First-principles data

compound  symmetry  system  theory  remark  result
eta-Sn₄Au  Ccce  isolated Ti impurity  r2SCAN  it replaces Sn  ΔH_soln (at solute saturation) 0.81 eV; relaxation volume ΔV_rel -10.2 Å³ per solute atom; impurity magnetic moment 1.0 μ_B
Sr₂BN₂I  P2₁/m  (1 0 -1) face, 2 I termination above Sr  r2SCAN  -  ESS − EV (filled surface states) 0.29 eV; unoccupied surface-state position below the conduction band edge 0.51 eV; direction-averaged surface stress (tensile positive) -0.1 N/m